First-principles data

[r2SCAN+rVV10//rev-vdW-DF2] the reaction CCHC* → CHC* + C* on Si/Ti-terminated C54-TiSi2(131) (axes a < b < c) (remark: not checked against measurements; the surface itself rearranges): reaction energy (each species adsorbed separately) = 0.60 eV
[r2SCAN+rVV10] amorphous InGaZnO4 with 6.9 OH per nm², surface Zn atom (bonded to 4 O; 1.1 Å below the adsorbate-free surface's top heavy atom) beside intact adsorbed WF6, coverage 0.86 per nm² (remark: one small patch, and a learned potential made the glass; the surface is metastable, as it has a lower form; a bond of the surface opens): shortest bond length Zn-O = 1.83 Å, longest bond length Zn-O = 2.24 Å
[r2SCAN + SOC + Boltzmann transport with a constant mean free path] Re2P (space group Pnma), r2SCAN-relaxed structure, b < a < c (remark: the same calculation in r2SCAN missed its lab check): ordinary weak-field Hall coefficient at 295 K (negative if electron-like) (field along a) = -1.99 ×10⁻¹⁰ m³/C, ordinary weak-field Hall coefficient at 295 K (negative if electron-like) (field along b) = -1.25 ×10⁻¹⁰ m³/C, ordinary weak-field Hall coefficient at 295 K (negative if electron-like) (field along c) = 2.06 ×10⁻¹⁰ m³/C, ordinary weak-field Hall coefficient at 295 K (negative if electron-like) (averaged over directions) = -0.395 ×10⁻¹⁰ m³/C
[PBE0-D3(BJ)/SMD//B3LYP-D4] wet-etch step in which HCl in water breaks the Ge-O bond of the GeO2 cluster model GeCl2(OH)-OGeH3, 3 extra explicit H2O, [preassociated etchant] = 1 M, associative mechanism (remark: this method missed its lab check; the change with temperature is unreliable): log10 of the Eyring rate per bond in s⁻¹ (80 °C, 1 mol/L of preassociated etchant) = 4.9
[PBEsol] r-TiO2 (rutile phase), (110) film strained 25% of the way to the lattice of WO2, space group Imma, the ideal rutile cell's axes a ≤ b (remark: the same calculation in r2SCAN+rVV10 missed its lab check; r2SCAN+rVV10 missed a lab check of how strain shifts anatase's soft mode; undoped rutile TiO2 comes out much too soft): soft-mode frequency along a = 105 cm-1, soft-mode frequency along b = 105 cm-1, soft-mode frequency along c = 92 cm-1, soft-mode share of the ionic permittivity along a = 0.17, soft-mode share of the ionic permittivity along b = 0.17, soft-mode share of the ionic permittivity along c = 0.28
[binary-encounter-Bethe (BEB) theory on Hartree-Fock orbitals with an ωB97M-V threshold] gaseous TeH(SiH3), name: hydrido(silyl)tellurium (remark: not checked against measurements): peak total electron-impact ionization cross section = 10.2 Å², electron energy at the peak of the ionization cross section = 54 eV
[r2SCAN + T-matrix and Boltzmann transport] 4H-SiC (space group P63mc), P on Si's site, 4H polytype, quasi-cubic (k) Si site, charge +1, no free-carrier scattering, 1e20 defects/cm³, averaged over directions (remark: this method missed its lab check on dopants that give free carriers; the defect's scattering is probably a little low): reduction of the lattice thermal conductivity at 300 K = 3.6 %, added thermal resistivity at 300 K = 0.087 m K/kW
[PBE0-D3(BJ)] the gas-phase reaction TiCp(NMe2)3 → TiCp(NMe2)2 + NMe2 (remark: not checked against measurements): bond dissociation enthalpy at 298 K = 256.2 kJ/mol, reaction entropy at 298 K and 1 bar = 202 J/(mol K)
[ωB97X-D3(BJ)] gaseous Co(CO)2(NO)(CNMe)⁻, doublet, anion of: dicarbonyl(methyl isocyanide)(nitrosyl)cobalt: shortest Co-C distance (center to ligand) = 1.767 Å, longest Co-C distance (center to ligand) = 1.832 Å, Co-N distance (center to ligand) = 1.832 Å, smallest C-Co-C angle = 102 degrees, largest C-Co-C angle = 114 degrees, smallest C-Co-N angle = 109 degrees
[LAK on r2SCAN geometries] non-crystalline In-Zn oxide of metal composition In:Zn = 1:3, O atom (bonded to 1 In and 3 Zn; 2.59 Å from the defect) at an O vacancy holding one H (charge -1; as H on metal; the missing O was bonded to 3 In and 1 Zn; nearest metals In at 1.7 Å, Zn at 2.0 Å, Zn at 2.2 Å, Zn at 2.7 Å and Zn at 3.0 Å) (remark: such values missed their lab check; a learned potential made the glass; it may ionize in a larger cell; metals trap two of the electrons, and in HSE06 such forms are almost never as stable as charge +1): quadrupole coupling C_Q of ¹⁷O = 3.33 MHz
[r2SCAN] tungsten on Si sites in the tetragonal WSi2(110) / N-terminated TiN(111) coincidence interface, substituting for Si on the interface plane, one antisite atom per 0.71 nm², matched at 4:9 surface cells, rotated by 0.2°, TiN strained by 1.2% and 0.4% (remark: not checked against measurements; an idealized interface, with no sites tried inside the TiN; the antisite atom relaxes over 1 Å off that site): segregation energy from a substitutional site in bulk WSi2 (negative if bound) = -3.23 eV
[ωB97M-V//ωB97X-D3(BJ)] gas-phase electron-impact dissociative ionization SiH2FI + e⁻ → F⁺ + SiH2I + 2e⁻ (remark: not checked against measurements): thermochemical threshold energy at 0 K = 23.86 eV